First-principles data

Q: What does r2SCAN meta-GGA give for S substitution for Si at the (110) TB in MnP-type NiSi (substituting for Si 1.0 Å from the boundary plane, one solute atom per 0.68 nm²) (remark: not checked against measurements)?
A: The E_seg relative to a substitutional site in bulk NiSi (negative if bound) is -0.25 eV.